Within r²SCAN, RbN3 in R-3m is found to have an electron effective mass of 0.94 m₀.

PbAl2HfSe6 in R-3, #148 was studied in PBEsol, where its K0 equals 42 GPa.

SrCaCdS3 in C2/c, #15 was studied in PBEsol, where its theoretical bandgap equals 2.1 eV.

IrCu2Al in P2/m, #10 was studied in LDA, where its theoretical bandgap equals 0.0 eV.